ωB97M-V/SMD//B3LYP-D4 predicts that the wet-etch step in which NH3 in water breaks the Ge-Si bond of the SiGe cluster model Ge(SiH3)(OH)2-SiH3 (3 further explicit waters, etchant at 1 mol/L, direct path with no adduct) (remark: this method missed its lab check) has a reactant complex (RC) electronic energy relative to infinitely separated reactants of -43.2 kJ mol⁻¹, a ΔE_elec of the intermediate (bond ruptured, new substituent on the central atom) relative to infinitely separated reactants of 73.9 kJ mol⁻¹, a ΔE_elec of the H-transfer transition state TS2 vs. separated reactants of 87.9 kJ mol⁻¹ and an Eel(product complex) − Eel(separated reactants) of -38.8 kJ mol⁻¹.
ωB97M-V/SMD//B3LYP-D4 predicts that the aqueous-phase reaction of OH⁻ with SiHF2-SiH3 (Si cluster model) that breaks the Si-Si bond (3 further explicit waters, etchant at 1 mol/L, associative path) (remark: this method missed its lab check) has a reactant complex (RC) electronic energy relative to infinitely separated reactants of -22.3 kJ mol⁻¹, an electronic energy of the first intermediate (adduct) relative to the separated reactants of -133.2 kJ mol⁻¹, an electronic energy of transition state 2, where the silicon–silicon bond breaks, relative to infinitely separated reactants of -77.8 kJ mol⁻¹, an E_elec rel. to isolated reactants (2nd intermediate, bond broken, new group on centre) of -87.1 kJ mol⁻¹, an electronic energy of TS3 (2 H transfers) relative to the separated reactants of -69.2 kJ mol⁻¹ and an Eel(product complex) − Eel(separated reactants) of -246.1 kJ mol⁻¹.
ωB97M-V/SMD//B3LYP-D4 gives the aqueous cleavage of the Si-O bond of Si(CH2NH2)(OH)2-OSiH3 (a cluster model of a low-k film or a silane's monolayer) by HF2⁻ (3 further explicit waters, etchant at 1 mol/L, associative path) (remark: this method missed its lab check) a reactant complex (RC) electronic energy relative to infinitely separated reactants of -113.5 kJ mol⁻¹, an electronic energy of the first transition state (Si-F bond formation) relative to the separated reactants of -89.8 kJ mol⁻¹, an electronic energy of INT (adduct) relative to infinitely separated reactants of -112.1 kJ mol⁻¹, an electronic energy of TS2 (Si-O bond cleavage) relative to the separated reactants of -67.1 kJ mol⁻¹ and an Eel(product complex) − Eel(separated reactants) of -95.2 kJ mol⁻¹.
ωB97M-V/SMD//B3LYP-D4 predicts that the aqueous cleavage of the Si-N bond of Si(NH2)2(OH)-N(SiH3)2 (a cluster model of silicon nitride) by HF (3 further explicit waters, etchant at 1 mol/L, associative path) (remark: this method missed its lab check) has a reactant complex (RC) electronic energy relative to infinitely separated reactants of -63.1 kJ mol⁻¹, an electronic energy of the first transition state (Si-F bond formation) relative to the separated reactants of -46.6 kJ mol⁻¹, an electronic energy of the first intermediate (adduct) relative to the separated reactants of -103.1 kJ mol⁻¹, a ΔE_elec of the H-transfer transition state TS2 vs. separated reactants of -54.8 kJ mol⁻¹, an electronic energy of the adduct intermediate IM2 with respect to the separated reactants of -64.0 kJ mol⁻¹ and an electronic energy of the third transition state relative to the separated reactants (Si-O forms and H transfer) of -59.8 kJ/mol.
ωB97M-V/SMD//B3LYP-D4 gives the Ge–H bond-breaking reaction between HF and the GeH(GeH3)2–H cluster model of Ge in water (4 further explicit waters, etchant at 1 mol/L, direct path with no adduct) (remark: this method missed its lab check) a reactant complex (RC) electronic energy relative to infinitely separated reactants of -29.0 kJ mol⁻¹, an electronic energy of the transition state relative to the separated reactants (Ge-F forms, Ge-H breaks and 5 H transfers) of 90.1 kJ/mol and an Eel(product complex) − Eel(separated reactants) of -18.0 kJ mol⁻¹.
ωB97M-V/SMD//B3LYP-D4 gives the aqueous oxidation of the Ge-Si bond of Ge(SiH3)2F-SiH3 (a cluster model of SiGe) by peracetic acid (3 further explicit waters, etchant at 1 mol/L, multistep oxidation) (remark: this method missed its lab check) a reactant complex (RC) electronic energy relative to infinitely separated reactants of -46.0 kJ mol⁻¹, a ΔEel(separated reactants → TS1, Si–O formation + H transfer) of 12.0 kJ mol⁻¹, an electronic energy of the intermediate relative to the separated reactants (with the bond whole) of 9.9 kJ/mol, an electronic energy of the second transition state relative to the separated reactants (Ge-O forms, Ge-Si breaks, O-O breaks and H transfer) of 25.5 kJ/mol and an Eel(product complex) − Eel(separated reactants) of -495.0 kJ mol⁻¹.
ωB97M-V/SMD//B3LYP-D4 gives the aqueous cleavage of the Si-O bond of Si(OH)F2-OSi(OH)3 (a cluster model of SiO2) by HF2⁻ with NH4⁺ (3 further explicit waters, etchant at 1 mol/L, its parts already together, associative path) (remark: this method missed its lab check) a reactant complex (RC) electronic energy relative to infinitely separated reactants of -65.4 kJ mol⁻¹, an electronic energy of the first transition state (Si-F bond formation) relative to the separated reactants of -56.9 kJ mol⁻¹, an electronic energy of the first intermediate (adduct) relative to the separated reactants of -88.3 kJ mol⁻¹, an electronic energy of the second transition state relative to the separated reactants (Si-F forms and H transfer) of -59.1 kJ/mol, an electronic energy of the adduct intermediate IM2 with respect to the separated reactants of -73.9 kJ mol⁻¹ and a ΔE(TS3, H transfer) relative to isolated reactants of -81.9 kJ mol⁻¹.
ωB97M-V/SMD//B3LYP-D4 gives the aqueous cleavage of the Si-O bond of SiH3-OSiH3 (a cluster model of hydrogen silsesquioxane) by H3PO4 (3 further explicit waters, etchant at 1 mol/L, direct path with no adduct) (remark: this method missed its lab check) a reactant complex (RC) electronic energy relative to infinitely separated reactants of -25.5 kJ mol⁻¹, an electronic energy of the transition state relative to the separated reactants (Si-O forms, Si-O breaks and 3 H transfers) of 8.9 kJ/mol and an Eel(product complex) − Eel(separated reactants) of -29.1 kJ mol⁻¹.
ωB97M-V/SMD//B3LYP-D4 gives the aqueous cleavage of the Si-O bond of Si(OSiH3)2(CH3)-OSiH3 (a cluster model of a low-k organosilicate) by HF with acetic acid (3 further explicit waters, etchant at 1 mol/L, its parts already together, associative path) (remark: this method missed its lab check) a reactant complex (RC) electronic energy relative to infinitely separated reactants of -36.6 kJ mol⁻¹, an electronic energy of the first transition state (Si–F bond formation with 2 hydrogen transfers) with respect to the isolated reactants of 1.2 kJ mol⁻¹, an electronic energy of the first intermediate (adduct) relative to the separated reactants of -13.1 kJ mol⁻¹, a ΔE_elec of the H-transfer transition state TS2 vs. separated reactants of 0.2 kJ mol⁻¹, an electronic energy of the adduct intermediate IM2 with respect to the separated reactants of -23.4 kJ mol⁻¹ and an E_elec(TS3, Si–O cleavage) − ΣE_elec(isolated reactants) of -21.6 kJ mol⁻¹.
ωB97M-V/SMD//B3LYP-D4 gives the aqueous cleavage of the Si-Si bond of Si(OH)-Si under the dimer of a nine-atom cage cut from Si(100) and capped with H (a cluster model of silicon) by HF (3 further explicit waters, etchant at 1 mol/L, associative path) (remark: this method missed its lab check) a reactant complex (RC) electronic energy relative to infinitely separated reactants of -33.0 kJ mol⁻¹, an electronic energy of the first transition state (Si–F bond formation with 2 hydrogen transfers) with respect to the isolated reactants of -2.1 kJ mol⁻¹, an electronic energy of the first intermediate (adduct) relative to the separated reactants of -9.8 kJ mol⁻¹, an electronic energy of transition state 2, where the silicon–silicon bond breaks, relative to infinitely separated reactants of 19.3 kJ mol⁻¹, an E_elec rel. to isolated reactants (2nd intermediate, bond broken, new group on centre) of 14.0 kJ mol⁻¹ and an electronic energy of TS3 (2 H transfers) relative to the separated reactants of 24.8 kJ mol⁻¹.
ωB97M-V/SMD//B3LYP-D4 gives Si-N bond scission by aqueous HCl in SiF3-NHSiH3 (a model cluster for Si3N4) (3 further explicit waters, etchant at 1 mol/L, its parts already together, associative path) (remark: this method missed its lab check) a reactant complex (RC) electronic energy relative to infinitely separated reactants of -28.7 kJ mol⁻¹, an electronic energy of the first transition state (Si-O bond formation) relative to the separated reactants of -19.5 kJ mol⁻¹, an electronic energy of the first intermediate (adduct) relative to the separated reactants of -31.0 kJ mol⁻¹, an electronic energy of the transition state involving 2 hydrogen transfers (TS2) referenced to the infinitely separated reactants of -11.4 kJ mol⁻¹, an electronic energy of the adduct intermediate IM2 with respect to the separated reactants of -75.6 kJ mol⁻¹ and an electronic energy of the third transition state relative to the separated reactants (Si-Cl forms and Si-N breaks) of -8.1 kJ/mol.
ωB97M-V/SMD//B3LYP-D4 gives the wet-etch step in which aqueous OH⁻ breaks the Si-N bond of the SiCN cluster model Si(OH)3-NHSi(CH3)3 (3 further explicit waters, etchant at 1 mol/L, associative path) (remark: this method missed its lab check) a reactant complex (RC) electronic energy relative to infinitely separated reactants of -84.7 kJ mol⁻¹, an electronic energy of the first transition state (Si-O bond formation) relative to the separated reactants of -31.2 kJ mol⁻¹, an electronic energy of the first intermediate (adduct) relative to the separated reactants of -67.4 kJ mol⁻¹, a ΔE_elec of the H-transfer transition state TS2 vs. separated reactants of -29.6 kJ mol⁻¹, an electronic energy of the adduct intermediate IM2 with respect to the separated reactants of -56.6 kJ mol⁻¹ and a ΔEel(TS3, Si–N cleavage + H transfer) vs. separated reactants of -45.7 kJ mol⁻¹.
ωB97M-V/SMD//B3LYP-D4 gives the aqueous cleavage of the Si-O bond of Si(OSiH3)F2-OSiH3 (a cluster model of SiO2) by water (helped by NH4⁺) (3 further explicit waters, etchant at 1 mol/L, associative path) (remark: this method missed its lab check) a reactant complex (RC) electronic energy relative to infinitely separated reactants of -31.6 kJ mol⁻¹, an electronic energy of the first transition state (Si-O bond formation) relative to the separated reactants of -25.2 kJ mol⁻¹, an electronic energy of the first intermediate (adduct) relative to the separated reactants of -35.9 kJ mol⁻¹, a ΔE_elec of the H-transfer transition state TS2 vs. separated reactants of -23.3 kJ mol⁻¹, an electronic energy of the adduct intermediate IM2 with respect to the separated reactants of -40.5 kJ mol⁻¹ and a ΔE(TS3, H transfer) relative to isolated reactants of -22.6 kJ mol⁻¹.
ωB97M-V/SMD//B3LYP-D4 predicts that the aqueous oxidation of the Si-H bond of Si(SiH3)3-H (a cluster model of silicon) by H2O2 with HF (3 further explicit waters, etchant at 1 mol/L, its parts already together, one-step oxidation) (remark: this method missed its lab check) has a reactant complex (RC) electronic energy relative to infinitely separated reactants of -19.9 kJ mol⁻¹ and an Eel(product complex) − Eel(separated reactants) of -431.4 kJ mol⁻¹.
ωB97M-V/SMD//B3LYP-D4 predicts that the aqueous cleavage of the Ti-N bond of Ti(NH2)3-NHTi(NH2)3 (a cluster model of a nitrogen-rich nitride of Ti) by HF (3 further explicit waters, etchant at 1 mol/L, a path on which the metal first binds the new group) (remark: this method missed its lab check; includes the metal's uptake of water; the metal may hold too few waters; forms with a further bridge, which can be much lower, were left out) has a reactant complex (RC) electronic energy relative to infinitely separated reactants of -494.6 kJ mol⁻¹, an electronic energy of the first transition state (Ti-F bond formation) relative to the separated reactants of -494.1 kJ mol⁻¹, a ΔEel of the intermediate vs. separated reactants (scissile bond intact, new non-aqua ligand on the metal) of -522.1 kJ mol⁻¹, an electronic energy of TS2 (Ti-N bond cleavage) relative to the separated reactants of -491.3 kJ mol⁻¹ and an Eel(product complex) − Eel(separated reactants) of -513.9 kJ mol⁻¹.
ωB97M-V/SMD//B3LYP-D4 predicts that the aqueous cleavage of the Si-Si bond of Si(OH)3-SiH3 (a cluster model of silicon) by F⁻ (3 further explicit waters, etchant at 1 mol/L, associative path) (remark: this method missed its lab check) has a reactant complex (RC) electronic energy relative to infinitely separated reactants of -60.2 kJ mol⁻¹, an electronic energy of the first transition state (Si-F bond formation) relative to the separated reactants of -36.3 kJ mol⁻¹, an electronic energy of the first intermediate (adduct) relative to the separated reactants of -51.9 kJ mol⁻¹, an electronic energy of transition state 2, where the silicon–silicon bond breaks, relative to infinitely separated reactants of -24.0 kJ mol⁻¹, an E_elec rel. to isolated reactants (2nd intermediate, bond broken, new group on centre) of -42.0 kJ mol⁻¹ and a ΔE(TS3, H transfer) relative to isolated reactants of -31.3 kJ mol⁻¹.
ωB97M-V/SMD//B3LYP-D4 gives the aqueous cleavage of the Si-O bond of Si(OH)3-OSi(OH)F2 (a cluster model of SiO2) by OH⁻ (3 further explicit waters, etchant at 1 mol/L, associative path) (remark: this method missed its lab check) a reactant complex (RC) electronic energy relative to infinitely separated reactants of -138.0 kJ mol⁻¹, an electronic energy of the first transition state (Si–O bond formation with 2 hydrogen transfers) with respect to the isolated reactants of -68.6 kJ mol⁻¹, an electronic energy of INT (adduct) relative to infinitely separated reactants of -113.8 kJ mol⁻¹, an electronic energy of TS2 (Si-O bond cleavage) relative to the separated reactants of -89.5 kJ mol⁻¹ and an Eel(product complex) − Eel(separated reactants) of -124.2 kJ mol⁻¹.
ωB97M-V/SMD//B3LYP-D4 predicts that silicon–oxygen bond rupture in a cluster model of P2O5–SiO2 glass, SiF3-OPO(OH)2, on reaction with the OH⁻ anion in aqueous media (3 further explicit waters, etchant at 1 mol/L, associative path) (remark: this method missed its lab check) has a reactant complex (RC) electronic energy relative to infinitely separated reactants of -172.9 kJ mol⁻¹, a ΔEel(separated reactants → TS1, Si–O formation + H transfer) of -162.2 kJ mol⁻¹, an electronic energy of INT (adduct) relative to infinitely separated reactants of -218.4 kJ mol⁻¹, an electronic energy of TS2 (Si-O bond cleavage) relative to the separated reactants of -187.2 kJ mol⁻¹ and an Eel(product complex) − Eel(separated reactants) of -217.1 kJ mol⁻¹.
ωB97M-V/SMD//B3LYP-D4 gives hydrolysis of the Zr–N bond by liquid water in the Zr(OH)3-NHZr(OH)3 cluster model of an oxidized zirconium nitride surface (3 further explicit waters, in pure water, hydrolysis) (remark: this method missed its lab check; includes the metal's uptake of water; the metal may hold too few waters; forms with a further bridge, which can be much lower, were left out) a reactant complex (RC) electronic energy relative to infinitely separated reactants of -196.9 kJ mol⁻¹ and an Eel(product complex) − Eel(separated reactants) of -235.7 kJ mol⁻¹.
ωB97M-V/SMD//B3LYP-D4 predicts that Si-N bond scission by aqueous H3PO4 in Si(NH2)(OH)2-N(SiH3)2 (a model cluster for Si3N4) (3 further explicit waters, etchant at 1 mol/L, associative path) (remark: this method missed its lab check) has a reactant complex (RC) electronic energy relative to infinitely separated reactants of -84.9 kJ mol⁻¹, an electronic energy of the first transition state (Si-O bond formation) relative to the separated reactants of -79.7 kJ mol⁻¹, an electronic energy of the first intermediate (adduct) relative to the separated reactants of -108.4 kJ mol⁻¹, a ΔE_elec of the H-transfer transition state TS2 vs. separated reactants of -55.1 kJ mol⁻¹, an electronic energy of the adduct intermediate IM2 with respect to the separated reactants of -93.0 kJ mol⁻¹ and an E_elec(TS3, Si–N cleavage) − ΣE_elec(isolated reactants) of -77.5 kJ mol⁻¹.
ωB97M-V/SMD//B3LYP-D4 gives the aqueous cleavage of the Si-O bond of Si-OH at a corner of the cube Si8O12, whose other corners bear H (a cluster model of SiO2) by HF2⁻ (3 further explicit waters, etchant at 1 mol/L, associative path) (remark: this method missed its lab check) a reactant complex (RC) electronic energy relative to infinitely separated reactants of -47.0 kJ mol⁻¹, a ΔEel(separated reactants → TS1, Si–F formation + H transfer) of -65.3 kJ mol⁻¹, an electronic energy of INT (adduct) relative to infinitely separated reactants of -72.2 kJ mol⁻¹, an electronic energy of TS2 (Si-O bond cleavage) relative to the separated reactants of -17.0 kJ mol⁻¹ and an Eel(product complex) − Eel(separated reactants) of -116.2 kJ mol⁻¹.
ωB97M-V/SMD//B3LYP-D4 gives the aqueous-phase reaction of HF2⁻ with SiH2(OH)-SiH2OH (Si cluster model) that breaks the Si-Si bond (3 further explicit waters, etchant at 1 mol/L, associative path) (remark: this method missed its lab check) a reactant complex (RC) electronic energy relative to infinitely separated reactants of -51.2 kJ mol⁻¹, an electronic energy of the first transition state (Si–F bond formation with 2 hydrogen transfers) with respect to the isolated reactants of -18.6 kJ mol⁻¹, an electronic energy of the first intermediate (adduct) relative to the separated reactants of -43.8 kJ mol⁻¹, an electronic energy of transition state 2, where the silicon–silicon bond breaks, relative to infinitely separated reactants of 3.4 kJ mol⁻¹, an E_elec rel. to isolated reactants (2nd intermediate, bond broken, new group on centre) of -1.0 kJ mol⁻¹ and an electronic energy of TS3 (2 H transfers) relative to the separated reactants of 1.5 kJ mol⁻¹.
ωB97M-V/SMD//B3LYP-D4 predicts that the wet-etch step in which aqueous HF2⁻ breaks the Ge-Sn bond of the GeSn cluster model Ge(OH)3-SnH3 (3 further explicit waters, etchant at 1 mol/L, associative path) (remark: this method missed its lab check) has a reactant complex (RC) electronic energy relative to infinitely separated reactants of -50.0 kJ mol⁻¹, an electronic energy of the first transition state (Ge-F bond formation) relative to the separated reactants of -22.5 kJ mol⁻¹, an electronic energy of the first intermediate (adduct) relative to the separated reactants of -31.6 kJ mol⁻¹, an electronic energy of TS2 (Ge-Sn bond cleavage) relative to the separated reactants of 43.0 kJ mol⁻¹, an E_elec rel. to isolated reactants (2nd intermediate, bond broken, new group on centre) of 32.0 kJ mol⁻¹ and an electronic energy of the third transition state relative to the separated reactants (Ge-F forms and H transfer) of 43.7 kJ/mol.
ωB97M-V/SMD//B3LYP-D4 predicts that SiF3-OSi(CH3)3 (a model compound for silanized oxides or low-k films) undergoing Si–O cleavage by HF2⁻ in aqueous medium (3 further explicit waters, etchant at 1 mol/L, associative path) (remark: this method missed its lab check) has a reactant complex (RC) electronic energy relative to infinitely separated reactants of -29.6 kJ mol⁻¹, an electronic energy of the first intermediate (adduct) relative to the separated reactants of -78.0 kJ mol⁻¹, an electronic energy of the second transition state relative to the separated reactants (Si-F forms and 4 H transfers) of -58.7 kJ/mol, an electronic energy of the adduct intermediate IM2 with respect to the separated reactants of -112.8 kJ mol⁻¹, an E_elec(TS3, Si–O cleavage) − ΣE_elec(isolated reactants) of -79.2 kJ mol⁻¹ and an Eel(product complex) − Eel(separated reactants) of -111.6 kJ mol⁻¹.
ωB97M-V/SMD//B3LYP-D4 predicts that Ge–Te bond oxidation in GeH2(OH)-TeGeH3 (GeTe cluster model) by aqueous H2O2 (3 further explicit waters, etchant at 1 mol/L, multistep oxidation) (remark: this method missed its lab check) has a reactant complex (RC) electronic energy relative to infinitely separated reactants of -37.2 kJ mol⁻¹, an electronic energy of the first intermediate relative to the separated reactants (with the bond whole after the oxidant has split) of -154.7 kJ/mol, an electronic energy of the transition state involving 2 hydrogen transfers (TS2) referenced to the infinitely separated reactants of -148.7 kJ mol⁻¹, an electronic energy of the second intermediate relative to the separated reactants (with the bond whole after the oxidant has split) of -189.6 kJ/mol, an electronic energy of the third transition state relative to the separated reactants (Te-O forms and 2 H transfers) of -145.8 kJ/mol and an electronic energy of the third intermediate relative to the separated reactants (with the bond whole after the oxidant has split) of -185.6 kJ/mol.
ωB97M-V/SMD//B3LYP-D4 gives the aqueous reaction Si(CH3)(OH)2-OSi(OH)3 + H2O (Si–O cleavage, low-k organosilicate cluster model) (3 further explicit waters, in pure water, associative path) (remark: this method missed its lab check) a reactant complex (RC) electronic energy relative to infinitely separated reactants of -57.8 kJ mol⁻¹, an electronic energy of the first transition state (Si–O bond formation with 2 hydrogen transfers) with respect to the isolated reactants of 46.8 kJ mol⁻¹, an electronic energy of INT (adduct) relative to infinitely separated reactants of 35.6 kJ mol⁻¹, a relative electronic energy of transition state 2 (Si-O scission and H transfer, separated reactants as zero) of 38.2 kJ mol⁻¹ and an Eel(product complex) − Eel(separated reactants) of -41.0 kJ mol⁻¹.
ωB97M-V/SMD//B3LYP-D4 predicts that the aqueous-phase reaction of OH⁻ with SiH2(OH)-SiH2OH (Si cluster model) that breaks the Si-Si bond (3 further explicit waters, etchant at 1 mol/L, associative path) (remark: this method missed its lab check) has a reactant complex (RC) electronic energy relative to infinitely separated reactants of -88.4 kJ mol⁻¹, a ΔEel(separated reactants → TS1, Si–O formation + H transfer) of -42.2 kJ mol⁻¹, an electronic energy of the first intermediate (adduct) relative to the separated reactants of -70.9 kJ mol⁻¹, an electronic energy of transition state 2, where the silicon–silicon bond breaks, relative to infinitely separated reactants of -49.0 kJ mol⁻¹, an E_elec rel. to isolated reactants (2nd intermediate, bond broken, new group on centre) of -75.2 kJ mol⁻¹ and a ΔE(TS3, H transfer) relative to isolated reactants of -66.8 kJ mol⁻¹.
ωB97M-V/SMD//B3LYP-D4 predicts that the wet-etch step in which H3PO4 in water breaks the Ga-Sb bond of the GaSb cluster model GaCl2(H2O)-SbH2 (3 further explicit waters, etchant at 1 mol/L, direct path with no adduct) (remark: this method missed its lab check; includes the metal's uptake of water; the metal may hold too few waters) has a reactant complex (RC) electronic energy relative to infinitely separated reactants of -58.3 kJ mol⁻¹, an electronic energy of the transition state relative to the separated reactants (Ga-O forms, Ga-Sb breaks and 2 H transfers) of 49.8 kJ/mol and an Eel(product complex) − Eel(separated reactants) of -52.3 kJ mol⁻¹.